DFT results

Compound  Space group  Method  Calculated E$_{gap}$ (HOMO-LUMO) [eV]
MgHg$_{6}$Te$_{7}$  Cm  DFT-r2SCAN  0.000